First-principles data

- wurtzite Al₀.₆₇Sc₀.₃₃N doped with 8.33% Ga on the cation sites, fully relaxed, one Al₂₈Sc₁₆Ga₄N₄₈ SQS, uniform switching through the layered hexagonal (P6_3/mmc) structure: LDA (remark: not checked against measurements) energy barrier to polarisation reversal, ΔEb 61.7 meV per formula unit, energy of the polarization-reversed state with respect to the starting state, for a fixed dopant arrangement 2.2 meV per formula unit
- Hf₀.₅Zr₀.₅O₂ in the polar orthorhombic Pca2_1 structure doped with Ge at 3.12% of cation sites and containing uncompensated O vacancies at 1.56% of O sites, stress-free boundary conditions, one quasirandom Zr₁₆Hf₁₅GeO₆₃ simulation cell, whole-cell polarization switching that swaps polar and spacer layers: PBEsol (remark: not checked against measurements; another path to the same state is lower) energy barrier to polarisation reversal, ΔEb 99.6 meV per formula unit
- polar orthorhombic (Pca21) Hf₀.₅Zr₀.₅O₂ with Ta on 6.25% of the cation sites and N on 3.12% of the anion sites, zero pressure, single Hf₁₅Zr₁₅Ta₂O₆₂N₂ SQS realization, uniform (no nucleation or domain walls) switching via Pbcm with through-plane O displacement past the cations: PBEsol (remark: not checked against measurements) energy barrier to polarisation reversal, ΔEb 151.4 meV per formula unit, energy of the polarization-reversed state with respect to the starting state, for a fixed dopant arrangement 6.0 meV per formula unit, half of the polarisation reversal 2P_s along the c-axis 66.9 μC/cm2
- wurtzite AlN doped with Hf (12.5% of cation sites), charge-compensated by cation vacancies (4.17% of cation sites), fully relaxed, one Al₄₀Hf₆N₄₈ SQS, uniform switching through the layered hexagonal (P6_3/mmc) structure: PBEsol (remark: not checked against measurements) energy barrier to polarisation reversal, ΔEb 108.6 meV per formula unit, energy of the polarization-reversed state with respect to the starting state, for a fixed dopant arrangement 3.7 meV per formula unit, half of the polarisation reversal 2P_s along the c-axis 116.3 μC/cm2
- Sc-substituted polar orthorhombic Hf₀.₅Zr₀.₅O₂ with Sc on 6.25% of cation sites and 1.56% of the O sites vacant to compensate it, (001)-oriented film at -2% epitaxial strain, biaxial, one Hf₁₅Zr₁₅Sc₂O₆₃ special quasirandom structure, uniform switching in which polar layers become spacers and vice versa: r2SCAN+rVV10 (remark: not checked against measurements) energy barrier to polarisation reversal, ΔEb 57.1 meV per formula unit, energy of the polarization-reversed state with respect to the starting state, for a fixed dopant arrangement 18.5 meV per formula unit, half of the polarisation reversal 2P_s along the c-axis 55.6 μC/cm2
- Ti-alloyed polar Pca2₁ ZrO₂ with Ti on 6.25% of cation sites, (111) film, equibiaxial strain 0%, one SQS realization (Zr₃₀Ti₂O₆₄), lowest unconstrained path found for polarization switching in 32 f.u.: HSE06 on r2SCAN+rVV10 geometries (remark: not checked against measurements) energy barrier to polarisation reversal, ΔEb 25.4 meV per formula unit
- polar orthorhombic (Pca21) Hf0.5Zr0.5O2 with Ga on 6.25% of the cation sites and compensating vacancies on 1.56% of the O sites, (001) film at -3% biaxial strain, one quasi-random Hf15Zr15Ga2O63 cell, uniform polarization reversal through the tetragonal structure: LDA (remark: not checked against measurements) energy barrier to polarisation reversal, ΔEb 62.0 meV per formula unit, energy of the polarization-reversed state with respect to the starting state, for a fixed dopant arrangement 40.1 meV per formula unit, half of the polarisation reversal 2P_s along the c-axis 56.3 μC/cm2
- wurtzite AlN alloyed with Ca and Ti at 4.17% and 4.17% of the cation sites, respectively, fully relaxed, one Al₄₄Ca₂Ti₂N₄₈ SQS, uniform switching through the layered hexagonal (P6_3/mmc) structure: HSE06 on r2SCAN+rVV10 geometries (remark: not checked against measurements) energy barrier to polarisation reversal, ΔEb 201.1 meV per formula unit
- wurtzite GaN doped with 8.33% Gd on the cation sites, (0001) film, equibiaxial strain +3%, one SQS realization (Ga₄₄Gd₄N₄₈), lowest unconstrained path found for polarization switching in 48 f.u.: PBEsol (remark: not checked against measurements) energy barrier to polarisation reversal, ΔEb 81.2 meV per formula unit
- Al-substituted polar orthorhombic ZrO₂ with Al on 6.25% of cation sites and 1.56% of the O sites vacant to compensate it, (001) epitaxial film, biaxial strain of -2%, alloy modelled by one Zr₃₀Al₂O₆₃ SQS, spatially uniform switching by oxygen transit through the metal planes, via Pbcm: PBEsol (remark: not checked against measurements) energy barrier to polarisation reversal, ΔEb 117.0 meV per formula unit, energy of the polarization-reversed state with respect to the starting state, for a fixed dopant arrangement 19.0 meV per formula unit, half of the polarisation reversal 2P_s along the c-axis 66.3 μC/cm2
- Pca2₁ ZrO₂ with Sc on 3.12% and Ta on 3.12% of the cation sites, zero pressure, single Zr₃₀ScTaO₆₄ SQS realization, uniform (no nucleation or domain walls) switching through the tetragonal phase: HSE06 on r2SCAN+rVV10 geometries (remark: not checked against measurements) energy barrier to polarisation reversal, ΔEb 41.7 meV per formula unit
- polar orthorhombic (Pca21) HfO2 with B on 12.5% of the cation sites and compensating vacancies on 3.12% of the O sites, stress-free, one quasi-random Hf28B4O62 cell, uniform polarization reversal through the tetragonal structure: r2SCAN (remark: not checked against measurements; the tetragonal structure is no minimum here, so the path may pass by others) energy barrier to polarisation reversal, ΔEb 110.7 meV per formula unit, energy of the polarization-reversed state with respect to the starting state, for a fixed dopant arrangement 16.1 meV per formula unit, half of the polarisation reversal 2P_s along the c-axis 40.7 μC/cm2
- polar orthorhombic (Pca21) HfO2, (011) film at +2% biaxial strain, uniform polarization reversal with the polar and spacer layers swapping roles: LDA (remark: not checked against measurements) energy barrier to polarisation reversal, ΔEb 86.4 meV per formula unit, half of the polarisation reversal 2P_s along the c-axis 52.1 μC/cm2
- polar orthorhombic (Pca21) Hf0.5Zr0.5O2 with Ca on 3.12% of the cation sites and compensating vacancies on 1.56% of the O sites, (111) film at +1% biaxial strain, one quasi-random Zr16Hf15CaO63 cell, uniform polarization reversal through the tetragonal structure: r2SCAN+rVV10 (remark: not checked against measurements) energy barrier to polarisation reversal, ΔEb 39.1 meV per formula unit, energy of the polarization-reversed state with respect to the starting state, for a fixed dopant arrangement 13.6 meV per formula unit, half of the polarisation reversal 2P_s along the c-axis 46.6 μC/cm2, OOP spontaneous polarization 26.8 μC/cm2
- wurtzite AlN with Zn on 25% of the cation sites and Zr on 25% of the cation sites, stress-free, one quasi-random Al24Zn12Zr12N48 cell, uniform polarization reversal through the layered hexagonal structure: PBEsol (remark: not checked against measurements) energy barrier to polarisation reversal, ΔEb 94.8 meV per formula unit, energy of the polarization-reversed state with respect to the starting state, for a fixed dopant arrangement -4.2 meV per formula unit, half of the polarisation reversal 2P_s along the c-axis 106.6 μC/cm2
- polar orthorhombic (Pca21) Hf0.5Zr0.5O2 with La on 6.25% of the cation sites and compensating vacancies on 1.56% of the O sites, (001) film at +1% biaxial strain, one quasi-random Hf15Zr15La2O63 cell, lowest unconstrained path found for polarization reversal in 32 formula units: PBEsol (remark: not checked against measurements) energy barrier to polarisation reversal, ΔEb 19.1 meV per formula unit
- wurtzite GaN doped with 16.7% B on the cation sites, (0001) thin film, in-plane biaxial strain -1%, one Ga₄₀B₈N₄₈ quasirandom supercell, homogeneous ferroelectric switching along the path through the planar h-BN-like configuration: r2SCAN (remark: not checked against measurements) energy barrier to polarisation reversal, ΔEb 414.4 meV per formula unit, energy of the polarization-reversed state with respect to the starting state, for a fixed dopant arrangement 5.2 meV per formula unit
- wurtzite AlN with Sc on 33.3% of the cation sites, (0001) film at -1% biaxial strain, one quasi-random Al32Sc16N48 cell, lowest unconstrained path found for polarization reversal in 48 formula units: r2SCAN+rVV10 (remark: not checked against measurements) energy barrier to polarisation reversal, ΔEb 66.5 meV per formula unit
- polar orthorhombic (Pca21) HfO₂ with 50% Zr on the cation sites, the dopants filling adjacent cation planes in turn, normal to the a axis, σ = 0, Hf₁₆Zr₁₆O₆₄ cell, lowest unconstrained +P → −P path found for 32 f.u.: HSE06 on r2SCAN+rVV10 geometries (remark: not checked against measurements) energy barrier to polarisation reversal, ΔEb 67.3 meV per formula unit
- wurtzite GaN with Mg on 4.17% of the cation sites and Nb on 2.08% of the cation sites, stress-free, one quasi-random Ga45Mg2NbN48 cell, lowest unconstrained path found for polarization reversal in 48 formula units: HSE06 on r2SCAN+rVV10 geometries (remark: not checked against measurements) energy barrier to polarisation reversal, ΔEb 106.5 meV per formula unit
- polar orthorhombic (Pca21) HfO2 with Sr on 3.12% of the cation sites and compensating vacancies on 1.56% of the O sites, stress-free, one quasi-random Hf31SrO63 cell, uniform polarization reversal with oxygen crossing the cation planes, through Pbcm: r2SCAN+rVV10 (remark: not checked against measurements) energy barrier to polarisation reversal, ΔEb 161.9 meV per formula unit, energy of the polarization-reversed state with respect to the starting state, for a fixed dopant arrangement -0.1 meV per formula unit, half of the polarisation reversal 2P_s along the c-axis 65.7 μC/cm2
- wurtzite GaN doped with 8.33% B on the cation sites, (0001) thin film, in-plane biaxial strain -1%, one Ga₄₄B₄N₄₈ quasirandom supercell, homogeneous ferroelectric switching along the path through the planar h-BN-like configuration: PBEsol (remark: not checked against measurements) energy barrier to polarisation reversal, ΔEb 504.0 meV per formula unit, energy of the polarization-reversed state with respect to the starting state, for a fixed dopant arrangement -0.1 meV per formula unit
- Ce-alloyed polar Pca2₁ HfO₂ with Ce on 9.38% of cation sites, zero pressure, single Hf₂₉Ce₃O₆₄ SQS realization, uniform (no nucleation or domain walls) switching through the tetragonal phase: r2SCAN+rVV10 (remark: not checked against measurements) energy barrier to polarisation reversal, ΔEb 63.0 meV per formula unit, energy of the polarization-reversed state with respect to the starting state, for a fixed dopant arrangement 3.3 meV per formula unit, half of the polarisation reversal 2P_s along the c-axis 50.3 μC/cm2
- polar orthorhombic (space group No. 29) HfO₂ co-substituted with La (3.12% of cation sites) and Sc (3.12% of cation sites) plus compensating O-site vacancies (1.56% of O sites), zero pressure, single Hf₃₀LaScO₆₃ SQS realization, uniform (no nucleation or domain walls) switching through the tetragonal phase: LDA (remark: not checked against measurements; the tetragonal structure is distorted) energy barrier to polarisation reversal, ΔEb 63.4 meV per formula unit, energy of the polarization-reversed state with respect to the starting state, for a fixed dopant arrangement 26.3 meV per formula unit, half of the polarisation reversal 2P_s along the c-axis 51.8 μC/cm2